Zr–N bond cleavage in Zr(OH)$_3$-NH$_2$ (a cluster model of an oxidized zirconium nitride surface) by HF in aqueous solution, 3 additional explicit water molecules, 1 M etchant, pathway in which the metal first binds the incoming group by ωB97M-V/SMD//B3LYP-D4 (remark: this method missed its lab check; the change with temperature is unreliable; the metal has fewer neighbors than in many solids, so may react far more easily than its film; the metal may hold too few waters; ωB97M-V's barriers on metals are below measured ones) → ΔG‡(80 °C, largest rise from reactants or any earlier minimum) 50.1 kJ/mol, log₁₀(k$_{TST}$/s⁻¹) per bond (80 °C, [etchant] = 1 M) 5.5
Si–Si bond rupture in aqueous medium with HF$_2$⁻ as the etching species (silicon represented by the cluster Si(OH)$_2$F–SiH$_3$), plus 3 explicit H2O, etchant conc. 1 M, proceeding associatively by ωB97M-V/SMD//B3LYP-D4 (remark: this method missed its lab check; the change with temperature is unreliable) → ΔG‡(80 °C, largest rise from reactants or any earlier minimum) 72.5 kJ/mol, log₁₀(k$_{TST}$/s⁻¹) per bond (80 °C, [etchant] = 1 M) 2.1
aqueous cleavage of the Si-O bond of Si(OSiH3)2(OH)-OSiH3 (a cluster model of SiO2) by water (helped by acetic acid), plus 3 explicit H2O, etchant conc. 1 M, proceeding associatively by ωB97M-V/SMD//B3LYP-D4 (remark: this method missed its lab check; the change with temperature is unreliable) → ΔG‡(80 °C, largest rise from reactants or any earlier minimum) 98.3 kJ/mol, log₁₀(k$_{TST}$/s⁻¹) per bond (80 °C, [etchant] = 1 M) -1.7
aqueous cleavage of the Si-Ge bond of Si(OSiH3)2(GeH3)-GeH3 (a cluster model of SiGe under its native oxide) by HF, plus 3 explicit H2O, etchant conc. 1 M, proceeding associatively by ωB97M-V/SMD//B3LYP-D4 (remark: this method missed its lab check; the change with temperature is unreliable; ωB97M-V's barriers for Ge and SiGe are far above those from measured etch rates) → ΔG‡(80 °C, largest rise from reactants or any earlier minimum) 75.9 kJ/mol, log₁₀(k$_{TST}$/s⁻¹) per bond (80 °C, [etchant] = 1 M) 1.6
the aqueous cleavage of the Si-H bond of Si(OSiH3)3-H (a cluster model of silicon's native oxide) by NH3, 3 further explicit waters, etchant at 1 mol/L, associative path by ωB97M-V/SMD//B3LYP-D4 (remark: this method missed its lab check; the change with temperature is unreliable) → ΔG‡(80 °C, largest rise from reactants or any earlier minimum) 147.0 kJ/mol, log₁₀(k$_{TST}$/s⁻¹) per bond (80 °C, [etchant] = 1 M) -8.9
reaction of the AlN model cluster Al(OH)$_2$(H$_2$O)-NHAl(OH)$_2$(H$_2$O) with HF$_2$⁻ and NH$_4$⁺ in water that breaks the Al–N bond, 3 extra explicit H2O, [preassociated etchant] = 1 M, via initial coordination of the entering group to the metal by ωB97M-V/SMD//B3LYP-D4 (remark: this method missed its lab check; the change with temperature is unreliable; the metal has fewer neighbors than in many solids, so may react far more easily than its film; the metal may hold too few waters; ωB97M-V's barriers on metals are below measured ones; forms with a further bridge, which can be much lower, were left out) → ΔG‡(80 °C, largest rise from reactants or any earlier minimum) 41.5 kJ/mol, log10 of the Eyring rate constant per bond (s⁻¹) at 80 °C and 1 M preassociated etchant 6.7
breaking of the In-N bond in a cluster model of InN, In(OH)$_2$(H$_2$O)-NHIn(OH)$_2$(H$_2$O), on reaction with HCl in the aqueous phase, 3 extra explicit H2O, [preassociated etchant] = 1 M, via initial coordination of the entering group to the metal by ωB97M-V/SMD//B3LYP-D4 (remark: this method missed its lab check; the change with temperature is unreliable; the metal has fewer neighbors than in many solids, so may react far more easily than its film; the metal may hold too few waters; ωB97M-V's barriers on metals are below measured ones; forms with a further bridge, which can be much lower, were left out) → ΔG‡(80 °C, largest rise from reactants or any earlier minimum) 59.7 kJ/mol, log10 of the Eyring rate constant per bond (s⁻¹) at 80 °C and 1 M preassociated etchant 4.0
Ge–Ge bond-breaking reaction between HF$_2$⁻ and GeH(GeH$_3$)(SiH$_3$)-GeH$_3$, a cluster model for SiGe, in water, 3 additional explicit water molecules, 1 M etchant, direct pathway without adduct formation by ωB97M-V/SMD//B3LYP-D4 (remark: this method missed its lab check; the change with temperature is unreliable; ωB97M-V's barriers for Ge and SiGe are far above those from measured etch rates) → ΔG‡(80 °C, largest rise from reactants or any earlier minimum) 157.0 kJ/mol, log₁₀(k$_{TST}$/s⁻¹) per bond (80 °C, [etchant] = 1 M) -10.4